| compound | space group | system | theory | remark | result |
|---|---|---|---|---|---|
| gaseous Zr(NMe2)3(OSiH3)⁺ | - | doublet, cation of: tris(dimethylamido)(siloxo)zirconium | ωB97X-D3(BJ) | - | shortest center-to-ligand Zr-N distance 1.994 Å; max. central atom-ligand distance d(Zr-N) 2.252 Å; Zr–O distance 1.929 Å; smallest N–Zr–N valence angle 99 degrees; largest N–Zr–N bond angle 117 degrees; smallest nitrogen–zirconium–oxygen angle 104 degrees |
| ZrN | Fm3̄m, no. 225 | stretched along [100] with all other stress components relaxed to a constant 2 GPa hydrostatic tension, stress and strain in excess of their hydrostatic values | DFT (r2SCAN) | past the first instability in r2SCAN | smallest zirconium–nitrogen separation at maximum stress between atoms that were neighbours at zero strain 2.26 Å; largest separation of initially neighbouring zirconium and nitrogen atoms at the highest stress reached 2.59 Å |